[r2SCAN ΔSCF on r2SCAN+rVV10 geometries] Ir(111), with a quarter layer of O in fcc hollows (2×2), surface Ir atom (bonded to 9 Ir, and to Co of the adsorbate; 1.2 Å below the adsorbate-free surface's top heavy atom; one of 2 alike) beside reacted dicobalt hexacarbonyl tert-butylacetylene (split into C10H10Co2O4 (on Ir), CO (on Ir and O) and CO2 (with O from the slab, with no bond to the surface)), coverage 0.98 per nm² (remark: its lab check passed, but had no case like this; other products may be lower): core-level Ir 4f7/2 binding energy (from the Fermi level, calibrated to one measured line) = 60.34 eV, core-level Ir 4f7/2 binding-energy shift (relative to the substrate's own line) = -0.47 eV, initial-state part of the Ir 4f7/2 shift (relative to the substrate's own line) = -0.47 eV, final-state (screening) part of the Ir 4f7/2 shift (relative to the substrate's own line) = 0.00 eV